{"formula": "monoclinic CaMgPuN₃", "sg": "P2₁/m", "xc": "r²SCAN", "electrons per atom (filled shells, Pu 6d)": 1.8, "band centre from the Fermi level (filled shells, Pu 6d) [eV]": -3.43, "electrons per atom (filled shells, Pu 5f)": 4.9, "band centre from the Fermi level (filled shells, Pu 5f) [eV]": -1.73, "electrons per atom (filled shells, N 2p)": 4.2, "band centre from the Fermi level (filled shells, N 2p) [eV]": -2.70}
{"formula": "Sc3Ru3GeP2", "sg": "P-62m", "xc": "r²SCAN", "reflectance (450 nm) [%]": 47, "reflectance (550 nm) [%]": 43, "reflectance (633 nm) [%]": 51, "reflectance (650 nm) [%]": 51}
{"formula": "TiTa2O6", "sg": "C2/m", "xc": "r2SCAN+U", "largest spin moment within a sphere [μB]": 1.12}
{"formula": "tetragonal BaPr₂MnS₅", "sg": "I4/mcm", "xc": "r²SCAN", "electron density of states mass [m_e]": 0.56, "effective density of conduction states at 300 K [per cm³]": 1.1e+19, "distance to the next conduction band of its spin [eV]": 0.39, "hole mass [m_e]": 2.6, "hole density of states mass [m_e]": 6.3, "effective density of valence states at 300 K [per cm³]": 3.9e+20}
{"formula": "cubic VNiRuGa", "sg": "F-43m", "xc": "r²SCAN", "colour CIELAB (L*)": 77, "colour CIELAB (a*)": 1, "colour CIELAB (b*)": -4, "colour CIELAB (C*)": 4}
{"formula": "tetragonal PdBiSb", "sg": "P4/nmm", "xc": "r2SCAN+rVV10", "permittivity at 633 nm (ε1)": -8.7, "permittivity at 633 nm (ε2)": 23}
{"formula": "tetragonal CsGe", "sg": "I4₁/acd", "xc": "r²SCAN", "elastic constant (C11) [GPa]": 23.8, "elastic constant (C12) [GPa]": 10.8, "elastic constant (C13) [GPa]": 9.7, "elastic constant (C33) [GPa]": 26.2, "elastic constant (C44) [GPa]": 8.4, "elastic constant (C66) [GPa]": 9.4}
{"formula": "MoO2Cl2·H2O", "sg": "Pmn21", "xc": "r2SCAN+rVV10", "field gradient Vzz (Mo) [×10²¹ V/m²]": 9.68, "field gradient's asymmetry (Mo)": 0.76, "quadrupole coupling size (Mo) [MHz]": 5.15, "highest NQR line (Mo) [MHz]": 1.42, "field gradient Vzz (H) [×10²¹ V/m²]": 4.00, "field gradient's asymmetry (H)": 0.13}
{"formula": "monoclinic C₁₂H₆CdF₂N₂O₄", "sg": "C2/c", "xc": "HSE", "computed least direct gap [eV]": 4.71, "computed band gap with spin-orbit coupling [eV]": 4.65}
{"formula": "tetragonal NdIr₄B₄", "sg": "P4₂/n", "case": "193Ir nuclear gamma resonance (NGR) spectrum", "xc": "r²SCAN", "isomer shift against Ir metal (Ir) [mm/s]": 0.08}
{"formula": "orthorhombic Nb₁₄SnSb", "sg": "Cmmm", "xc": "r²SCAN", "permittivity at 633 nm (ε1)": -5.9, "permittivity at 633 nm (ε2)": 25}
{"formula": "trigonal Sr₂SeAt₂", "sg": "P-3m1", "xc": "r2SCAN+rVV10 shifted to the HSE06 gap", "refractive index at long wavelengths": 2.11, "electronic permittivity": 4.43, "refractive index at 589 nm": 2.20, "birefringence at long wavelengths": 0.010, "birefringence at 589 nm": 0.012, "Abbe number": 15}
{"formula": "monoclinic Mg₅In₅Ga₂", "sg": "C2/m", "xc": "r²SCAN", "field gradient Vzz (Ga) [×10²¹ V/m²]": -1.79, "field gradient's asymmetry (Ga)": 0.29, "quadrupole coupling size (Ga) [MHz]": 7.42, "highest NQR line (Ga) [MHz]": 3.76}
{"formula": "monoclinic BaAuNpO₆", "sg": "C2", "xc": "r²SCAN", "distance to the next valence band [eV]": 0.02}
{"formula": "La4PtS7", "sg": "C2/m", "xc": "r²SCAN", "states at Fermi level with spin-orbit coupling [per eV per atom]": 0.21, "cohesive energy with spin-orbit coupling [eV/atom]": 5.49}
{"formula": "orthorhombic Zn₃MnS₄", "sg": "Pmn2₁", "xc": "r²SCAN", "electron mass (along c) [m_e]": 0.37, "electron mass (along a) [m_e]": 0.38, "electron mass (along b) [m_e]": 0.48}
{"formula": "orthorhombic CaGaGe", "sg": "Imm2", "xc": "r²SCAN", "colour CIELAB (L*)": 72, "colour CIELAB (a*)": 0.00, "colour CIELAB (b*)": -5, "colour CIELAB (C*)": 5}
{"formula": "LaPd3Rh4O12", "sg": "Im-3", "xc": "r²SCAN", "site moments (Pd) [μB]": 0.03, "site moments (Rh) [μB]": 0.09}
{"formula": "orthorhombic Ta₆Mo₅Pt", "sg": "Immm", "xc": "r²SCAN", "unscreened plasma energy of free electrons [eV]": 4.54, "least unscreened plasma energy over polarisations [eV]": 4.31, "lowest plasmon [eV]": 15.04, "plasmonic quality −ε1/ε2 at 633 nm": 0.06, "sunlight absorbed by an opaque piece [%]": 37, "daylight through a 10 nm film [%]": 16}
{"formula": "orthorhombic Sc₂Ga₃Sn₃", "sg": "Pmmm", "xc": "r²SCAN", "plasma frequency [eV]": 5.94, "rms Fermi velocity [×10⁵ m/s]": 8.54, "resistivity times mean free path [×10⁻¹⁶ Ω m²]": 12.8, "lowest plasma frequency [eV]": 5.04, "highest plasma frequency [eV]": 6.39, "resistivity times mean free path along best axis [×10⁻¹⁶ Ω m²]": 11.5}
{"formula": "monoclinic Ca₂Rh₂B", "sg": "C2/c", "xc": "r²SCAN", "resistivity times mean free path along worst axis [×10⁻¹⁶ Ω m²]": 37.3}
{"formula": "triclinic Tc(HF₂)F₄", "sg": "P-1", "xc": "r2SCAN+rVV10", "electron density of states mass [m_e]": 16, "effective density of conduction states at 300 K [per cm³]": 1.6e+21, "distance to the next conduction band of its spin [eV]": 2.81, "distance to the conduction bottom of the other spin [eV]": 0.85, "hole mass [m_e]": 9.3, "hole density of states mass [m_e]": 6.5}
{"formula": "triclinic C₈H₁₂N₂O₃", "sg": "P-1", "xc": "r2SCAN+rVV10", "computed band gap [eV]": 3.26}
{"formula": "orthorhombic NH₄LiSO₄", "sg": "Pna2₁", "xc": "r2SCAN + SOC", "valence spin splitting [meV]": 0.00, "conduction spin splitting [meV]": 0.00}
{"formula": "monoclinic K₃Pr₂HoS₆", "sg": "C2/m", "xc": "r2SCAN+rVV10", "nearest neighbours (Ho–S) [Å]": 2.76, "nearest neighbours (Pr–S) [Å]": 2.87, "nearest neighbours (K–S) [Å]": 3.16}
{"formula": "orthorhombic C₂H₆MgO₆", "sg": "Pbca", "xc": "r2SCAN+rVV10 shifted to the HSE06 gap", "refractive index at long wavelengths": 1.53, "electronic permittivity": 2.35, "refractive index at 589 nm": 1.55, "birefringence at long wavelengths": 0.133, "birefringence at 589 nm": 0.140, "Abbe number": 66}
{"formula": "triclinic Hg₂Mo₂O₇", "sg": "P-1", "xc": "r²SCAN", "electrons per atom (filled shells, Hg 5d)": 9.9, "band centre from the valence band top (filled shells, Hg 5d) [eV]": -5.00, "electrons per atom (filled shells, Mo 4d)": 3.4, "band centre from the valence band top (filled shells, Mo 4d) [eV]": -4.26, "electrons per atom (filled shells, O 2p)": 4.8, "band centre from the valence band top (filled shells, O 2p) [eV]": -2.63}
{"formula": "monoclinic Ca₂SiO₄", "sg": "P2₁/c", "xc": "r²SCAN", "elastic constant (C46) [GPa]": -5.5}
{"formula": "MgCuZn11", "sg": "C2/m", "xc": "r²SCAN", "resistivity times mean free path along worst axis [×10⁻¹⁶ Ω m²]": 10.4}
{"formula": "tetragonal Mg₂PdAu₄", "sg": "I4/mmm", "xc": "r²SCAN", "quadrupole coupling size (Pd) [MHz]": 93.4, "highest NQR line (Pd) [MHz]": 28.0}
{"formula": "tetragonal La₂MnPd₃As₄", "sg": "P-4m2", "xc": "r²SCAN", "field gradient Vzz (La) [×10²¹ V/m²]": -0.70, "field gradient's asymmetry (La)": 0.91, "quadrupole coupling size (La) [MHz]": 3.50, "highest NQR line (La) [MHz]": 0.683, "field gradient Vzz (Mn) [×10²¹ V/m²]": 0.30, "field gradient's asymmetry (Mn)": 0.00}
{"formula": "tetragonal Sr₂MgNi₃Sn₄", "sg": "P-4m2", "xc": "r²SCAN", "resistivity times mean free path along worst axis [×10⁻¹⁶ Ω m²]": 25.5}